DFT (PBE) predicts that GaAlAsP (Pm) (remark: doubtful: it includes the strain energy of another functional's geometry) has an energy of mixing from GaAlAs2 and GaAlP2 in the Pmn21 structure of 8.268 meV/atom.